DFT results

At the TASK level, near-interface O vacancy in HfSiO4/Si(001) (1.2 Å into the amorphous HfSiO4 from interface 2, the lower (001) face of Si against HfSiO4, at a site bonded to 1 Hf + 1 Si) (remark: one site in one model; one charge is only metastable; the same calculation in HSE06 missed its lab check) shows a +1/0 trap level above the silicon valence band edge of -0.74 eV.

At the r2SCAN meta-GGA level, a regular Si-Si bond with added Cl near the interface of nitrided SiO2 on Si(001) (1.2 Å into the Si from interface 1) (remark: one site in one model; a metastable level in HSE06; the defect moves or rebonds away from this site; the same calculation in HSE06 missed its lab check) shows a +1/0 trap level above the silicon valence band edge of 0.45 eV and a 0/-1 trap level above the silicon valence band edge of 0.01 eV.